First-principles data

the aqueous etch step in which HF2⁻ breaks the Si-N bond of SiF2-NH in silicon nitride modeled as the ring cluster SiF2NH(SiH2NH) (3 further explicit waters, etchant at 1 mol/L, associative path) was studied in ωB97M-V/SMD//B3LYP-D4 (remark: this method missed its lab check), where its third-step (Si–N bond scission) transition-state electronic energy relative to the reactants at infinite separation equals -124.5 kJ/mol and its E_elec(PC) rel. to isolated reactants equals -237.3 kJ/mol.
Within ωB97M-V/SMD//B3LYP-D4, the aqueous cleavage of the Si-O bond of SiF3-OSi(OH)3 (a cluster model of SiO2) by H3PO4 with H3O⁺ (3 further explicit waters, etchant at 1 mol/L, its parts already together, associative path) (remark: this method missed its lab check; a structure keeps a stray imaginary mode; the vibrations don't confirm a saddle) is found to have an electronic energy of the third transition state (hydrogen transfer) with respect to the separated reactants of -39.4 kJ/mol.